Calculated properties

compound & space group & system & method & remark & result \\
\hline
monoclinic Cu$_{2}$S$_{3}$Si & - & +3% biaxial strain in the (001) plane & DFT-r2SCAN & - & reciprocal of the direction-averaged inverse hole effective mass 1.037 m_e; strain-induced change in total energy 16.50 meV per atom; mean biaxial stress (tension positive) 4.831 GPa \\
Ag$_{3}$As$_{2}$O$_{8}$Sc & C2/m, No. 12 & +2.4% biaxial strain in the (100) plane & MS2 & doubtful & reciprocal of the direction-averaged inverse hole effective mass 3.924 m_e \\